Formula	Space group	Theory	Remark	Γ-point frequency of the computational cell's topmost phonon branch [cm⁻¹]
BeCdSe2	Pmn2_1, #31	DFT (r2SCAN)	-	512.1
Rb4SeSO6	P3m1, #156	r2SCAN+D3(BJ)	-	960.1
L10 CoPd	-	MACE-MPA-0 (machine-learned potential)	not the ground state	176.8
RbAlSbH	P3m1, #156	PET-OMat-S (machine-learned potential)	-	1556